r2SCAN+rVV10 gives K2CeSc2Se6 (space group C2/m) an elastic constant (C11) of 75.9 GPa, an elastic constant (C12) of 24.4 GPa, an elastic constant (C13) of 17.0 GPa, an elastic constant (C22) of 77.1 GPa, an elastic constant (C23) of 18.5 GPa and an elastic constant (C33) of 48.6 GPa.